Calculated properties

B replacing Si at the (211) twin in C11b-structured WSi2 (Si substitutional site, 1.2 Å off the boundary plane, 1 solute/0.85 nm²) was studied in r²SCAN (remark: not checked against measurements), where its segregation energy E_seg (zero: solute substituting in bulk WSi2, negative: bound) equals -0.36 eV.